First-principles data

Formula & System & Theory & Remark & Ground-state Bader charge of Hf [e] & Bader atomic charge q(Hf) in the core-hole final state, hole charge counted [e] & Screening electrons gained by the adsorbate with the core hole (Bader count, which overstates charge transfer) \\
\hline
bare monoclinic-phase HfO$_2$ ($\bar{1}$11) substrate & Hf atom (in Cl2Hf; bonded to 2 Cl, and to 3 O of the surface) of the adsorbed product of the step HfCl3* → HfCl2* + Cl* (earlier: HfCl4 dissociates at its bond to Cl), coverage 0.76 per nm² & r²SCAN on r²SCAN+rVV10 geometries & the product may have lower forms & 2.48 & 2.56 & 0.55 \\